DFT results

Task: estimate the HSE06 result for the Mn-vacancy pair (Mn_Ga–V_Ga) in GaN (charge -2, spin 3/2, about Cs symmetry, nucleus: Ga with 4 N at 1.85 to 1.98 Å, 3.17 Å from the atom with the most spin, mean of 2 alike) (remark: may be spin-contaminated).
Answer: quadrupole coupling eQVzz/h of ⁶⁹Ga -31.8 MHz, field-gradient asymmetry η 0.04, net spin on the atom (in its Voronoi cell) 0.010 electrons, net s spin on the atom (in its PAW sphere) 0.004 electrons, net p spin on the atom (in its PAW sphere) 0.006 electrons and net d spin on the atom (in its PAW sphere) 0.001 electrons